First-principles data

Crystal & Symmetry & Functional & Result \\
\hline
AlAg$_{2}$GeSe$_{4}$ & I$\bar{4}$ & HSE06 & theoretical electronic band gap 0.00 eV \\
AuNi$_{4}$N & C2/c & r²SCAN & volume-specific absorption cross-section σ$_{abs}$/V of a small sphere in H₂O (400–700 nm) 17 μm²/μm³; volume-specific absorption cross-section σ$_{abs}$/V of a small sphere in H₂O (700–1350 nm) 5.2 μm²/μm³ \\
GdOs2Al2B & P4/mmm & r²SCAN & interband ε$_{2}$ at 0.5 eV 44; interband ε$_{2}$ at 0.75 eV 32; interband ε$_{2}$ at 1 eV 24; interband ε$_{2}$ at 1.25 eV 19; interband ε$_{2}$ at 1.5 eV 15; interband ε$_{2}$ at 2 eV 14 \\
Cu$_{6}$HfSc$_{5}$ & Cmmm & r²SCAN & real dielectric function ε$_{1}$(633 nm) -2.3; ε″(633 nm) 8.1 \\
Au$_{7}$PdSr$_{2}$ & P$\bar{4}$m2 & r²SCAN & density of states at the Fermi energy 0.20 per eV per atom \\
PuNiK$_{2}$O$_{6}$ & I4/mmm & r²SCAN+U & avg. Bader vol. (K) 16.0 Å^3; avg. Bader vol. (Ni) 8.1 Å^3; avg. Bader vol. (Pu) 12.7 Å^3; avg. Bader vol. (O) 12.7 Å^3 \\
Y4PtAu3 & Pmm2 & r²SCAN & stiffness coefficient c$_{11}$ 114 GPa; stiffness coefficient c$_{12}$ 73.9 GPa; stiffness coefficient c$_{13}$ 70.2 GPa; stiffness coefficient c$_{22}$ 135 GPa; stiffness coefficient c$_{23}$ 85.9 GPa; stiffness coefficient c$_{33}$ 147 GPa \\
Rh$_{6}$SrSi$_{4}$ & P$\bar{6}$m2 & r²SCAN & volume-specific absorption cross-section σ$_{abs}$/V of a small sphere in H₂O (400–700 nm) 15 μm²/μm³; volume-specific absorption cross-section σ$_{abs}$/V of a small sphere in H₂O (700–1350 nm) 4.4 μm²/μm³ \\
CoCd$_{3}$Ca$_{3}$O$_{8}$ & R$\bar{3}$m & r²SCAN+U & average Ca Bader charge 1.55 e; average Cd Bader charge 1.24 e; average Co Bader charge 1.65 e; average O Bader charge -1.25 e \\
MnLa$_{2}$O$_{2}$Se$_{2}$ & Cmc2$_{1}$ & r²SCAN & hole mass along the b-axis 2.2 m0; m$_{h}$* along a 2.5 m0 \\
europium(II) borohydride & Pbcn & r²SCAN & cell volume per atom 9.6 Å³ per atom \\
V2MnRh3 & Cmmm & r²SCAN & magnetic polarization J 0.18 T; electron spin polarisation at ε$_{F}$ -32 % \\
Zn5Al2S8 & I-4m2 & r²SCAN shifted to the HSE06 gap & static refractive index n(0) 2.25; electronic dielectric constant 5.07; real part of the complex refractive index at 589 nm 2.33; long-wavelength birefringence 0.003; Δn(589 nm) 0.003; Abbe no. 22 \\
C$_{16}$H$_{14}$N$_{4}$O$_{5}$ & P$\bar{1}$ & r²SCAN+rVV10 & avg. Bader vol. (C) 9.0 Å^3; avg. Bader vol. (H) 6.0 Å^3; avg. Bader vol. (O) 15.2 Å^3; avg. Bader vol. (N) 14.7 Å^3 \\
Y3Fe2Co6Ni & R-3m & r²SCAN & stiffness coefficient c$_{11}$ 182 GPa; stiffness coefficient c$_{12}$ 94.8 GPa; stiffness coefficient c$_{13}$ 82.5 GPa; stiffness coefficient c$_{33}$ 216 GPa; stiffness coefficient c$_{44}$ 43.1 GPa; stiffness coefficient c$_{14}$ 19.3 GPa \\
Ba₂EuAs₂O₈ & R3̄m, rhombohedral & HSE06 & theoretical electronic band gap 2.60 eV \\
Sn$_{3}$Sc & Cmcm & r²SCAN & volume-specific absorption cross-section σ$_{abs}$/V of a small sphere in H₂O (400–700 nm) 12 μm²/μm³; volume-specific absorption cross-section σ$_{abs}$/V of a small sphere in H₂O (700–1350 nm) 3.1 μm²/μm³ \\
La2Pd6AsP & Pmmn & r²SCAN & As 4s electron count per atom (filled states) 1.5; centre of gravity of the occupied As 4s states with respect to the Fermi energy -12.18 eV; As 4p electron count per atom (filled states) 3.7; centre of gravity of the occupied As 4p states with respect to the Fermi energy -4.07 eV; P 3p electron count per atom (filled states) 3.7; centre of gravity of the occupied P 3p states with respect to the Fermi energy -4.69 eV \\
Al$_{3}$Pd$_{4}$Y & R$\bar{3}$m & r²SCAN & formation energy from the elements -0.91 eV atom⁻¹ \\
CdLiTeI & R3m & r²SCAN+rVV10 & conduction-band effective mass 0.17 m0 \\
WZrMn$_{2}$O$_{8}$ & Cmmm & r²SCAN+U & W–O nearest-neighbor distance 1.90 Å; Mn–O nearest-neighbor distance 1.93 Å; Zr–O nearest-neighbor distance 2.06 Å \\
LiBaTe2 & P4/nmm & r²SCAN+rVV10 & volume-specific absorption cross-section σ$_{abs}$/V of a small sphere in H₂O (400–700 nm) 13 μm²/μm³; volume-specific absorption cross-section σ$_{abs}$/V of a small sphere in H₂O (700–1350 nm) 23 μm²/μm³ \\
NiCoZrHf & F$\bar{4}$3m & r²SCAN & m(Hf) -0.17 μB; m(Zr) -0.19 μB; m(Co) 1.44 μB; m(Ni) -0.42 μB \\
Ta$_{2}$CuSe$_{6}$ & C2/m & r²SCAN+rVV10 & interband ε$_{2}$ at 3 eV 7.5; interband ε$_{2}$ at 5 eV 12 \\